Simulation summary

| crystal | space group | method | remark | energy relative to the P-6 order [meV/atom] |
|---|---|---|---|---|
| Zr$_6$BSnSi | P-62c | LDA | doubtful: it includes the strain energy of another functional's geometry | 20.78 |